First-principles data

Ga2SeS in P3m1, sheet, 3 layers
functional: PBE+D3(BJ)
cleavage energy Ecl: 0.31 J/m²